Simulation summary

* Sc2SiTe in I4_1/amd: r2SCAN+rVV10 formation energy -1.0 eV per atom
* CsNb3O8 in P2_1/m: r²SCAN formation energy -2.8 eV per atom
* KPdSn2 in Cmcm: r²SCAN formation energy -0.4 eV per atom
* PbO in P4/nmm, non-spin-polarized: r²SCAN formation energy -1.2 eV per atom; vs expt.: PbO (α, tetragonal, P4/nmm): formation enthalpy = -219 kJ/mol, or -1.13 eV/atom
* BaTeO3 in P2_1/m: r²SCAN formation energy -2.1 eV per atom
* PbTeSe3 in P2_1/c: r2SCAN+rVV10 formation energy -0.2 eV per atom
* Nd3BiO6 in Ia-3: r²SCAN formation energy -3.0 eV per atom
* Zr3RhN in Cmcm: r²SCAN formation energy -1.2 eV per atom